Simulation summary

[DD-PBE0 on HSE06 geometries] wurtzite zinc oxide, missing Zn atom (v_Zn), charge -1, spin 1/2, about Cs symmetry, nucleus: Zn with 4 O at 1.92 to 2.01 Å, 2.01 Å from the atom with the most spin (remark: the isotropic part lacks core polarization): ⁶⁷Zn isotropic hyperfine interaction A_iso = -17.8 MHz, ⁶⁷Zn anisotropic hyperfine constant b (A∥ = a + 2b) = 2.31 MHz
[HSE06 hybrid DFT] InGaZnO4 (IGZO) in P2/m, No. 10, Ga-N pair (Ga_Zn–N_O), Ga and Zn ordered in rows, charge +1, spin 1/2, on the O site with 2 Ga and 2 Zn at a mean 2.03 Å, about Cs symmetry, nucleus: Zn with 4 O at 1.93 to 2.02 Å, 2.55 Å from the atom with the most spin (remark: the isotropic part lacks core polarization): ⁶⁷Zn isotropic hyperfine interaction A_iso = -16.4 MHz, ⁶⁷Zn anisotropic hyperfine constant b (A∥ = a + 2b) = 2.05 MHz